Simulation summary

Calculations on CdAl<sub>2</sub>SnP<sub>4</sub> (space group P-4) (temperature: 300) with Boltzmann equation in PET-MAD, on a structure that the potential relaxed and DFT didn't yield an isotropic average of the lattice thermal conductivity κ<sub>l</sub> at room temperature from MLP-based BTE calculations of 12.64 W/(m K), a lattice thermal conductivity along the most conductive direction at room temperature from the Boltzmann transport equation with a machine-learned potential of 14.87 W/(m K), a min. principal κ<sub>L</sub> (300 K, BTE, MLIP) of 8.18 W/(m K), a ratio of maximum to minimum directional lattice thermal conductivity at room temperature from the Boltzmann transport equation with a machine learning interatomic potential of 1.82, a mean phonon thermal conductivity κ<sub>ph</sub> at room temperature for isotopically pure material (Boltzmann transport, machine-learned force field) of 13.00 W/(m K) and a phonon ⟨Γ/ω⟩ at room temperature (MLIP, BTE) of 0.51 %.
With Boltzmann equation in PET-MAD, on a structure that the potential relaxed and DFT didn't, we obtain for Cs<sub>2</sub>Zn<sub>3</sub>Te<sub>4</sub> (space group Ibam) (temperature: 300) an isotropic average of the lattice thermal conductivity κ<sub>l</sub> at room temperature from MLP-based BTE calculations of 0.69 W/(m K), a lattice thermal conductivity along the most conductive direction at room temperature from the Boltzmann transport equation with a machine-learned potential of 0.82 W/(m K), a min. principal κ<sub>L</sub> (300 K, BTE, MLIP) of 0.49 W/(m K), a ratio of maximum to minimum directional lattice thermal conductivity at room temperature from the Boltzmann transport equation with a machine learning interatomic potential of 1.69, a mean phonon thermal conductivity κ<sub>ph</sub> at room temperature for isotopically pure material (Boltzmann transport, machine-learned force field) of 0.70 W/(m K) and a phonon ⟨Γ/ω⟩ at room temperature (MLIP, BTE) of 3.12 %.
Calculations on Cs<sub>2</sub>HfTaON<sub>3</sub> (space group Pbca) (temperature: 300) with Boltzmann equation in PET-MAD, on a structure that the potential relaxed and DFT didn't yield an isotropic average of the lattice thermal conductivity κ<sub>l</sub> at room temperature from MLP-based BTE calculations of 1.05 W/(m K), a lattice thermal conductivity along the most conductive direction at room temperature from the Boltzmann transport equation with a machine-learned potential of 1.11 W/(m K), a min. principal κ<sub>L</sub> (300 K, BTE, MLIP) of 0.96 W/(m K), a ratio of maximum to minimum directional lattice thermal conductivity at room temperature from the Boltzmann transport equation with a machine learning interatomic potential of 1.15, a mean phonon thermal conductivity κ<sub>ph</sub> at room temperature for isotopically pure material (Boltzmann transport, machine-learned force field) of 1.05 W/(m K) and a phonon ⟨Γ/ω⟩ at room temperature (MLIP, BTE) of 7.04 %.
Calculations on BaFe2N2 (space group C2/c) (temperature: 300) with Boltzmann equation in PET-OMat, on a structure that the potential relaxed and DFT didn't yield an isotropic average of the lattice thermal conductivity κ<sub>l</sub> at room temperature from MLP-based BTE calculations of 3.18 W/(m K), a lattice thermal conductivity along the most conductive direction at room temperature from the Boltzmann transport equation with a machine-learned potential of 3.45 W/(m K), a min. principal κ<sub>L</sub> (300 K, BTE, MLIP) of 2.79 W/(m K), a ratio of maximum to minimum directional lattice thermal conductivity at room temperature from the Boltzmann transport equation with a machine learning interatomic potential of 1.24, a mean phonon thermal conductivity κ<sub>ph</sub> at room temperature for isotopically pure material (Boltzmann transport, machine-learned force field) of 3.19 W/(m K) and a phonon ⟨Γ/ω⟩ at room temperature (MLIP, BTE) of 2.26 %.
With Boltzmann equation in PET-MAD, on a structure that the potential relaxed and DFT didn't, we obtain for Lu<sub>2</sub>ScAlB<sub>2</sub>TeO<sub>12</sub> (space group R3) (temperature: 300) an isotropic average of the lattice thermal conductivity κ<sub>l</sub> at room temperature from MLP-based BTE calculations of 7.11 W/(m K), a lattice thermal conductivity along the most conductive direction at room temperature from the Boltzmann transport equation with a machine-learned potential of 7.77 W/(m K), a min. principal κ<sub>L</sub> (300 K, BTE, MLIP) of 5.78 W/(m K), a ratio of maximum to minimum directional lattice thermal conductivity at room temperature from the Boltzmann transport equation with a machine learning interatomic potential of 1.34, a mean phonon thermal conductivity κ<sub>ph</sub> at room temperature for isotopically pure material (Boltzmann transport, machine-learned force field) of 7.16 W/(m K) and a phonon ⟨Γ/ω⟩ at room temperature (MLIP, BTE) of 1.29 %.
With Boltzmann equation in PET-OMat, on a structure that the potential relaxed and DFT didn't, we obtain for CaGd<sub>2</sub>ThAs<sub>4</sub> (space group C2/c) (temperature: 300) an isotropic average of the lattice thermal conductivity κ<sub>l</sub> at room temperature from MLP-based BTE calculations of 5.69 W/(m K), a lattice thermal conductivity along the most conductive direction at room temperature from the Boltzmann transport equation with a machine-learned potential of 6.80 W/(m K), a min. principal κ<sub>L</sub> (300 K, BTE, MLIP) of 5.05 W/(m K), a ratio of maximum to minimum directional lattice thermal conductivity at room temperature from the Boltzmann transport equation with a machine learning interatomic potential of 1.35, a mean phonon thermal conductivity κ<sub>ph</sub> at room temperature for isotopically pure material (Boltzmann transport, machine-learned force field) of 5.74 W/(m K) and a phonon ⟨Γ/ω⟩ at room temperature (MLIP, BTE) of 0.61 %.
Calculations on Rb<sub>2</sub>LiBiO<sub>3</sub> (space group P2<sub>1</sub>3) (temperature: 300) with Boltzmann equation in PET-MAD, on a structure that the potential relaxed and DFT didn't yield an isotropic average of the lattice thermal conductivity κ<sub>l</sub> at room temperature from MLP-based BTE calculations of 1.15 W/(m K), a lattice thermal conductivity along the most conductive direction at room temperature from the Boltzmann transport equation with a machine-learned potential of 1.15 W/(m K), a min. principal κ<sub>L</sub> (300 K, BTE, MLIP) of 1.15 W/(m K), a ratio of maximum to minimum directional lattice thermal conductivity at room temperature from the Boltzmann transport equation with a machine learning interatomic potential of 1.00, a mean phonon thermal conductivity κ<sub>ph</sub> at room temperature for isotopically pure material (Boltzmann transport, machine-learned force field) of 1.15 W/(m K) and a phonon ⟨Γ/ω⟩ at room temperature (MLIP, BTE) of 4.30 %.
Calculations on Ca<sub>3</sub>CdCo<sub>8</sub>O<sub>16</sub> (space group Pm) (temperature: 300) with Boltzmann equation in PET-MAD, on a structure that the potential relaxed and DFT didn't yield an isotropic average of the lattice thermal conductivity κ<sub>l</sub> at room temperature from MLP-based BTE calculations of 17.51 W/(m K), a lattice thermal conductivity along the most conductive direction at room temperature from the Boltzmann transport equation with a machine-learned potential of 33.59 W/(m K), a min. principal κ<sub>L</sub> (300 K, BTE, MLIP) of 8.58 W/(m K), a ratio of maximum to minimum directional lattice thermal conductivity at room temperature from the Boltzmann transport equation with a machine learning interatomic potential of 3.91, a mean phonon thermal conductivity κ<sub>ph</sub> at room temperature for isotopically pure material (Boltzmann transport, machine-learned force field) of 17.80 W/(m K) and a phonon ⟨Γ/ω⟩ at room temperature (MLIP, BTE) of 0.67 %.
Calculations on Cu<sub>2</sub>ZnGeSe<sub>4</sub> (space group I-4) (temperature: 300) with Boltzmann equation in PET-MAD, on a structure that the potential relaxed and DFT didn't yield an isotropic average of the lattice thermal conductivity κ<sub>l</sub> at room temperature from MLP-based BTE calculations of 5.37 W/(m K), a lattice thermal conductivity along the most conductive direction at room temperature from the Boltzmann transport equation with a machine-learned potential of 5.68 W/(m K), a min. principal κ<sub>L</sub> (300 K, BTE, MLIP) of 5.22 W/(m K), a ratio of maximum to minimum directional lattice thermal conductivity at room temperature from the Boltzmann transport equation with a machine learning interatomic potential of 1.09, a mean phonon thermal conductivity κ<sub>ph</sub> at room temperature for isotopically pure material (Boltzmann transport, machine-learned force field) of 5.43 W/(m K) and a phonon ⟨Γ/ω⟩ at room temperature (MLIP, BTE) of 2.64 %. As measured, Cu2ZnGeSe4 (phase not stated) has a thermal conductivity of 3.21 W/(m K) (300 K).
With Boltzmann equation in PET-MAD, on a structure that the potential relaxed and DFT didn't, we obtain for Sr<sub>3</sub>LaO<sub>4</sub> (space group P4/mmm) (temperature: 300) (remark: without scattering by electrons; metallic, and in good metals electrons carry most of the heat; the lattice part leaves out scattering by electrons, so may be too high) an isotropic average of the lattice thermal conductivity κ<sub>l</sub> at room temperature from MLP-based BTE calculations of 6.64 W/(m K), a lattice thermal conductivity along the most conductive direction at room temperature from the Boltzmann transport equation with a machine-learned potential of 7.04 W/(m K), a min. principal κ<sub>L</sub> (300 K, BTE, MLIP) of 6.44 W/(m K), a ratio of maximum to minimum directional lattice thermal conductivity at room temperature from the Boltzmann transport equation with a machine learning interatomic potential of 1.09, a mean phonon thermal conductivity κ<sub>ph</sub> at room temperature for isotopically pure material (Boltzmann transport, machine-learned force field) of 6.66 W/(m K) and an a-axis lattice thermal conductivity at room temperature (BTE, machine-learned potential) of 6.44 W/(m K).
With Boltzmann equation in PET-OMat, on a structure that the potential relaxed and DFT didn't, we obtain for CdMnSnO<sub>4</sub> (space group P4<sub>1</sub>22) (temperature: 300, grain: 50) an isotropic average of the lattice thermal conductivity κ<sub>l</sub> at room temperature from MLP-based BTE calculations of 6.90 W/(m K), a lattice thermal conductivity along the most conductive direction at room temperature from the Boltzmann transport equation with a machine-learned potential of 8.03 W/(m K), a min. principal κ<sub>L</sub> (300 K, BTE, MLIP) of 6.33 W/(m K), a ratio of maximum to minimum directional lattice thermal conductivity at room temperature from the Boltzmann transport equation with a machine learning interatomic potential of 1.27, a mean phonon thermal conductivity κ<sub>ph</sub> at room temperature for isotopically pure material (Boltzmann transport, machine-learned force field) of 6.96 W/(m K) and a phonon ⟨Γ/ω⟩ at room temperature (MLIP, BTE) of 2.10 %.
With Boltzmann equation in PET-MAD, on a structure that the potential relaxed and DFT didn't, we obtain for Na<sub>3</sub>VO<sub>4</sub> (space group Pmn2<sub>1</sub>) (temperature: 300) an isotropic average of the lattice thermal conductivity κ<sub>l</sub> at room temperature from MLP-based BTE calculations of 3.28 W/(m K), a lattice thermal conductivity along the most conductive direction at room temperature from the Boltzmann transport equation with a machine-learned potential of 3.73 W/(m K), a min. principal κ<sub>L</sub> (300 K, BTE, MLIP) of 2.54 W/(m K), a ratio of maximum to minimum directional lattice thermal conductivity at room temperature from the Boltzmann transport equation with a machine learning interatomic potential of 1.47, a mean phonon thermal conductivity κ<sub>ph</sub> at room temperature for isotopically pure material (Boltzmann transport, machine-learned force field) of 3.28 W/(m K) and a phonon ⟨Γ/ω⟩ at room temperature (MLIP, BTE) of 4.32 %.